Simulation summary

Within a model fitted to full electron-phonon transport (PBEsol, on bands fitted to HSE06's, with spin-orbit coupling), Hg2GeSe4 (space group I-42m) (carriers: holes) is found to have a p-type PF_max (averaged over directions, model fitted to full electron-phonon matrix elements) of 4.5 μW/(cm K²).

Within DFT-r2SCAN, the Ni3GaH (111) surface (space group Pm-3m) (spin polarisation off) is found to have a vacuum work function of 5.02 eV.